Computed values

A-La2O3, substitutional vanadium impurity at the lanthanum site, dopant-favourable growth limit, (Δμ_V, Δμ_La) = (-0.01, -1.91) eV with respect to the elements; r2SCAN with HSE06 band edges (remark: not checked against measurements); E_f(q = +2, EF = E_VBM): -4.44 eV; E_f(q = +1, EF = E_VBM): -1.70 eV; E_f(q = 0, EF = E_VBM): 1.47 eV; E_f(q = -1, EF = E_VBM): 5.76 eV; E_f(q = -2, EF = E_VBM): 10.39 eV; E_f(q = -3, EF = E_VBM): 15.64 eV